## rock salt InTe, sheared by +1.5% between the [001] and [110] axes
HSE06 hybrid DFT results
density of states within about 0.2 eV of the Fermi energy: 0.458 states/eV per atom
average v_F: 9.848 10⁵ m/s
strain energy per atom: 0.320 meV atom⁻¹
τ: 0.180 GPa

## tetragonal AgNiP [P4/nmm, No. 129], same cell size and shape as MgNiP
r2SCAN meta-GGA results
density of states within about 0.2 eV of the Fermi energy: 0.672 states/eV per atom
isotropically averaged Drude plasma energy: 5.614 eV
ab-plane unscreened plasma frequency: 5.988 eV
free-carrier plasma energy in the c direction: 4.778 eV
directionally averaged resistivity–mean free path product: 8.198 10⁻¹⁶ Ω m²
resistivity–mean free path product in the basal plane: 7.325 10⁻¹⁶ Ω m²

## hexagonal TiBiS2 [P-6m2, No. 187]
HSE06 hybrid DFT results
density of states within about 0.2 eV of the Fermi energy: 0.152 states/eV per atom
electron spin polarization in an energy window around E_F: 16.17 %
highest spin moment of any atom: 0.731 μ_B

## tetragonal Ti4IrZn3 [P4/mmm, No. 123], same cell size and shape as Sc4IrZn3
vdW-DF-cx results
density of states within about 0.2 eV of the Fermi energy: 1.020 states/eV per atom